First-principles data

## Pb7Ga2 (P-31m)
optB86b-vdW results
volume per atom: 28.6 Å³/atom